Calculations on P on O's site in monoclinic HfO2 [P21/c] (charge 0, spin 1/2, on the O site with 3 Hf at a mean 2.08 Å, about C1 symmetry, nucleus: O with 3 Hf at 2.06 to 2.17 Å, 2.59 Å from the atom with the most spin) with PBEsol on HSE06 geometries (remark: this charge is never the stable one; the sign means little, as η is near 1) yield a ¹⁷O quadrupole coupling constant of 0.97 MHz.
Calculations on Pca2₁ Hf<sub>0.5</sub>Zr<sub>0.5</sub>O<sub>2</sub> with 18.8% Al on cation sites, compensated by vacancies on 4.69% of O sites (relaxed lattice parameters and positions (zero stress), one Hf<sub>13</sub>Zr<sub>13</sub>Al<sub>6</sub>O<sub>61</sub> SQS, no configurational averaging) with DFT-HSE06 (remark: not checked against measurements) yield a theoretical band gap (counting any defect levels) of 5.5 eV.
With PBEsol ΔSCF on r2SCAN+rVV10 geometries, we obtain for an F atom (in F4W; bonded to W; one of 2 alike) of reacted WF6 (split into F4W (on Si and Ti), F (on Si and Ti) and F (on Ti)) on bare (001) surface of C54-TiSi<sub>2</sub> (adsorbed at a surface density of 0.64 × 10¹⁴ per cm²) (remark: not checked against measurements; the thin slab distorts; the surface is metastable, as it has a lower form; other products may be lower) a F 1s binding energy shift relative to F bonded to W in gas-phase WF<sub>6</sub> (work function of the adsorbate-free surface added) of -4.90 eV.
Calculations on MoOCl4 adsorbed on a full inhibitor layer of bis(dimethylamino)dimethylsilane (bound by SiMe2(NMe2)2 → SiC6H17N2* + ½ H2; 2.0 per nm²) on pristine Mo(110) (slab cell with a surface area of 1.54 nm²) with rev-vdW-DF2//r2SCAN+rVV10 (remark: not checked against measurements; the adsorbed precursor is ionized, so this holds only at about one per cell) yield an energy of molecular adsorption, with negative values meaning bound of -2.53 eV.
Calculations on interstitial W (W<sub>i</sub>) in α-Al<sub>2</sub>O<sub>3</sub> [R-3c] (energetically preferred configuration in each charge state) with DD-r2SCAN (remark: the supercell may bias an open shell's anisotropy; not checked against measurements) yield a linear strain dependence of the formation energy under in-plane biaxial tension on (001), defect charge +2, Fermi level pinned at the valence band edge of -335 meV/% and a dE^f/dε under [100] uniaxial tension, charge state +2, E<sub>F</sub> = E<sub>V</sub> of -118 meV/%.
Calculations on HfAl [Cmcm] (0.2 at.% excess Al) with PBEsol + transition-state theory with r2SCAN vibrations (remark: the same calculation in r2SCAN missed its lab check on diffusion in compounds; a lower path may exist) yield an Arrhenius activation energy of the a-axis net-transport diffusion coefficient (not the tracer one) of Al at 300 °C of 2.70 eV, a log10 of the mass-transport (non-tracer) diffusion coefficient of Al along the a axis in cm²/s at 100 °C of -38.6, a log10 of the mass-transport (non-tracer) diffusion coefficient of Al along the a axis in cm²/s at 300 °C of -25.8 and a log10 of the mass-transport (non-tracer) diffusion coefficient of Al along the a axis in cm²/s at 400 °C of -22.3.
Calculations on Pt incorporated on the Ga sublattice (Pt<sub>Ga</sub>) in InGaZnO<sub>4</sub> [P2/m] (Ga and Zn ordered in rows, charge +2, spin 1/2, about C1 symmetry, nucleus: O with 1 Pt at 1.85 Å and 2 Zn at 2.10 to 2.13 Å, 1.85 Å from the atom with the most spin) with DFT-HSE06 yield an isotropic hyperfine interaction with the oxygen-17 nucleus of -16.6 MHz, an anisotropic ¹⁷O hyperfine coupling constant b (A∥ = a + 2b) of -33.8 MHz, a ¹⁷O quadrupole coupling constant of -12.5 MHz, a η<sub>EFG</sub> of 0.73, a local spin population from Voronoi analysis of 0.179 electrons and a s-orbital spin population in the atom's PAW sphere of 0.003 electrons.
With DFT-PBEsol, we obtain for Pca2₁ HfO<sub>2</sub> with 6.25% Sc on cation sites, compensated by vacancies on 1.56% of O sites ((111) layer strained biaxially by +3%, random alloy modelled by a single Hf<sub>30</sub>Sc<sub>2</sub>O<sub>63</sub> SQS, no domain walls, long axis as 1 and polarization direction as 3, fluorite taken as the nonpolar reference) (remark: not checked against measurements; functionals disagree widely) a piezoelectric tensor element e33 of -1.95 C/m2.
Calculations on wurtzite AlN co-doped with Li (2.08% of cation sites) and Si (4.17% of cation sites) (zero stress, single Al<sub>45</sub>Si<sub>2</sub>LiN<sub>48</sub> SQS, monodomain state) with r2SCAN+rVV10 (remark: not checked against measurements) yield a piezoelectric tensor element e33 of 1.52 C/m2, a piezoelectric tensor element e31 of -0.59 C/m2, a piezoelectric tensor element e15 of -0.32 C/m2 and an e31,f piezoelectric coefficient of a substrate-clamped film of -1.02 C/m2.
Calculations on the reaction Ru(EtCp)2 → Ru(EtCp)* + EtCp* (Ru(EtCp)2 = bis(ethylcyclopentadienyl)ruthenium) at a full inhibitor layer of 1-octanethiol (bound by OctSH → C8H17S* + ½ H2; 6.1 per nm²) on bare Cu(111) (1.48 nm² cell, gas at 10 Pa) with transition-state theory on r2SCAN+rVV10 (remark: not checked against measurements; from a constrained structure, not a true saddle; the inhibitors move aside, over an unknown barrier; with estimated vibrations) yield a log10 of the pre-exponential factor for the reaction from the adsorbed state in s⁻¹ at 250 °C of 13.9 and a log k (base 10, k in s⁻¹) for the surface reaction from the adsorbed state at 250 °C of -106.6.
Calculations on the reaction [C2H3O2]* + Ru(chd)(CO)3 → [C2H3O2]Ru(chd)(CO)2* + CO (Ru(chd)(CO)3 = tricarbonyl(1,3-cyclohexadiene)ruthenium) at a full inhibitor layer of acetic acid (bound by AcOH + NH2* → C2H3O2* + NH3; 4.3 per nm²), less one molecule per cell, on amorphous Si3N4 with 4.3 NH2 and 4.3 NH per nm² (1.16 nm² cell) with ωB97M-V//r2SCAN+rVV10 (remark: not checked against measurements; its edge-sharing tetrahedra may be unusually reactive; one patch of a glass that a learned potential made; the slab has a lower form) yield a reaction energy from the separated reactants to the adsorbed products of 0.43 eV.
With HISS, we obtain for Zr incorporated on the Al sublattice (Zr<sub>Al</sub>) in wurtzite AlN (total magnetic moment 0 μB for q = +1 and 1 μB for q = 0) (remark: such values missed their lab check) a FWHM at 0 K of the luminescence from electron capture by a centre of charge +1 of 0.51 eV and a spectral width of the emission at T = 0 K (h⁺ capture, initial q = 0) of 0.53 eV.
With rev-vdW-DF2//r2SCAN+rVV10, we obtain for the reaction SiH4(g) → SiH3* + H* (dissociative adsorption) at the two atoms of one dimer (bare Si and bare Si) on bare Si(001)-(2×1) surface, biaxial strain +1.5% (lateral cell area of 2.44 nm²) (remark: not checked against measurements) an adsorption energy before reaction (negative if bound) of -0.36 eV and a reaction energy relative to the separated reactants of -2.03 eV.
Calculations on an O atom (bonded to S) of intact adsorbed SO2 on bare Ir(111) surface (adsorbed at a surface density of 0.98 × 10¹⁴ per cm²) with PBEsol ΔSCF on r2SCAN+rVV10 geometries (remark: not checked against measurements) yield an O 1s binding energy shift relative to O bonded to S in gas-phase SO<sub>2</sub> (work function of the adsorbate-free surface added) of -4.15 eV.
Calculations on randomly distributed substitutional Si on Co sites in CoSi<sub>2</sub> [Fm-3m] (concentration 17% on the cobalt sublattice, 5.8 per 100 sites overall) with DFT-PBEsol yield a root mean square deviation (RMSD) of atomic positions from the lattice sites of 0.11 angstrom and a largest principal strain against the perfect crystal at equal volume (in any cell, uncertain by up to 2 points) of 1.0 %.
With transition-state theory on r2SCAN+rVV10, we obtain for the reaction [C3H7O]* + Mo(CO)6 → [C3H7O]Mo(CO)5* + CO at a full inhibitor layer of isopropanol (bound by iPrOH → C3H7O* + ½ H2; 4.0 per nm²) on pristine W(110) (surface cell area 1.48 nm², p = 10 Pa) (remark: not checked against measurements; from a constrained structure, not a true saddle; the top may be a constrained point on the way into the layer; with estimated vibrations) a log10 of the pre-exponential factor for the reaction from the adsorbed state in s⁻¹ at 250 °C of 10.4 and a log k (base 10, k in s⁻¹) for the surface reaction from the adsorbed state at 250 °C of -4.0.